Crystal, Case, Method, Remark, Result
O vacancy with added H near the Al2O3/GaN(0001) interface, "2.7 Å inside the a-Al2O3 layer, measured from interface 1 with the Ga-face (0001) of GaN", DFT (r2SCAN), one site in one model; the passivant doesn't stay bonded at the defect; includes a wider rearrangement of the stack; its depth differs with its charge; the same calculation in HSE06 missed its lab check, (+3/+1) charge transition level above the VBM of GaN 1.58 eV
an N vacancy near the interface of Al2SiO5 on GaN(0001), "1.5 Å into the GaN from interface 1, the Ga face, (0001), of GaN against Al2SiO5, at a site bonded to 4 Ga", TASK, one site in one model; the defect moves or rebonds away from this site; includes a wider rearrangement of the stack; not converged with the cell's size; the same calculation in HSE06 missed its lab check, (+3/+1) charge transition level above the VBM of GaN 2.12 eV
"dangling bond on a Ga atom bonded to three N, with O added, near the interface of Si3N4 on the polar orientations of GaN", "interface 1 (Si3N4 on Ga-polar GaN(0001)), 0.6 Å into the GaN", HISS, one site in one model; a metastable level in HSE06; a lower structure may be missing; the passivant also bonds to other atoms; the defect moves or rebonds away from this site; the same calculation in HSE06 missed its lab check, (+1/0) charge transition level above the VBM of GaN 1.90 eV
N vacancy decorated with 2 F atoms in the interfacial region of SiO2 on the polar faces of GaN, "interface 1 (SiO2 on Ga-polar GaN(0001)), 1.3 Å into the GaN", hybrid DFT (HSE06), one site in one model; this method missed its lab check, (+1/-1) charge transition level above the VBM of GaN 2.79 eV
N vacancy near the pseudomorphic Al0.25Ga0.75N/GaN(0001) interface, "1.6 Å into the Al0.25Ga0.75N from interface 2, the N face, (000-1), of GaN against Al0.25Ga0.75N", HISS, one site in one model; the same calculation in HSE06 missed its lab check, (+3/+1) charge transition level above the VBM of GaN 0.86 eV; (+1/0) charge transition level above the VBM of GaN 3.61 eV; (0/-1) charge transition level above the VBM of GaN 3.78 eV